Computed values

## trigonal Sn2NbS2Se4 in P3m1, (0001) in-plane biaxial strain of -1.2%
MS2 results
density of electronic states g(E) within roughly 0.2 eV on either side of the Fermi level: 0.517 states/eV per atom

## rhombohedral Sn3TeSe5 in R3
LAK results
orientationally averaged effective hole mass (harmonic average): 0.725 m0

## WZnAl2 in I4/mmm
DFT-HSE06 results
density of electronic states g(E) within roughly 0.2 eV on either side of the Fermi level: 0.048 states/eV per atom

## triclinic C9H4Cl3IO in P-1
r²SCAN+D3(BJ)-ATM results
remark: doubtful
electron band mass: 2.53 m0

## trigonal Pb2BO3Br in P321
AM05 results
B0: 28 GPa

## trigonal BiHBrI in P3m1
r²SCAN+rVV10 results
theoretical band gap: 1.0 eV

## tetragonal WV2HfO10 in P4, at 7.5 gigapascals
DFT-r2SCAN results
photon energy at which the absorption coefficient reaches 10 μm⁻¹: 3.440 eV
reflectivity R(λ = 589 nm): 21.13 %
n(589 nm): 2.700
589 nm extinction coefficient: 0.067
n(193 nm): 1.954
193 nm extinction coefficient: 1.041

## monoclinic Ni3Fe4Cr in C2
PET-OMat-S (machine-learned potential) results
softest optical mode frequency at q = 0 (negative if unstable): 116.2 cm-1

## Y4Sb3Se in Pmm2
PET-OMat-S (machine-learned potential) results
isotropic shear modulus μ (Hill approximation): 35.65 GPa
Hill-averaged Young's modulus: 88.81 GPa
polycrystalline Poisson's ratio ν (Hill average): 0.246
longitudinal sound velocity vl (polycrystalline): 4.325 km/s
polycrystalline shear wave velocity: 2.511 km/s
Debye temperature ΘD from the average sound velocity: 268.9 K

## tetragonal VTiSi in P4/nmm
HISS results
softest optical mode frequency at q = 0 (negative if unstable): 177.4 cm-1

## HfAuZn4 in P6/mmm, -2.4% uniaxial strain along [0001]
DFT-r2SCAN results
volume per atom: 16 Å3/atom

## hexagonal GaCoY3S7 in P6_3, non-spin-polarized
DFT-PBEsol results
theoretical band gap: 0.0 eV

## tetragonal Rh4TiMg3 in P4/mmm, +3.6% strain along the [001] axis, no transverse cell relaxation
r²SCAN-L results
density of electronic states g(E) within roughly 0.2 eV on either side of the Fermi level: 0.406 states/eV per atom
longitudinal stress in uniaxial tension (+) or compression (−): 6.359 GPa

## trigonal TiV2Si2C5 in P3m1, (0001) in-plane biaxial strain of +1%
DFT-r2SCAN results
theoretical band gap: 0.0 eV

## Ni7Mg in Fm-3m, +1% biaxial strain in the (001) plane
EAM (force field) results
volume per atom: 13 Å3/atom

## monoclinic Zn4SeTe2S in Cm, ε_[001] = +0.8%, uniaxial
DFT-r2SCAN results
volume per atom: 25 Å3/atom

## cubic Cu4ZrLi in F-43m
DFT-PBEsol results
density of electronic states g(E) within roughly 0.2 eV on either side of the Fermi level: 0.590 states/eV per atom

## orthorhombic Zn3Au4Ti in Cmmm
DFT (LDA) results
remark: doubtful: it includes the strain energy of another functional's geometry
E − E(P4/mmm ordering): 2.190 meV atom⁻¹

## trigonal Nb2TiPtS8 in P3m1, at 1.5 gigapascals
rev-vdW-DF2 results
volume per atom: 18 Å3/atom

## ilmenite-type ZnGeO3, [1-100], [0001] shear strain component = +4.5%
DFT-PBEsol results
electron band mass: 0.23 m0

## orthorhombic Re2MoB4 in Immm
SCAN+rVV10 results
density of electronic states g(E) within roughly 0.2 eV on either side of the Fermi level: 0.431 states/eV per atom

## orthorhombic Ga3In3AsSb5 in Pmm2
BEEF-vdW results
theoretical band gap: 0.0 eV

## Ni2GeSi in Pmc21, +0.8% uniaxial strain along [100]
PET-OMat-S (machine-learned potential) results
volume per atom: 13 Å3/atom

## CsAgAu2Se2 in C2/m, +1.6% biaxial strain in the (001) plane
LAK results
orientationally averaged effective hole mass (harmonic average): 0.577 m0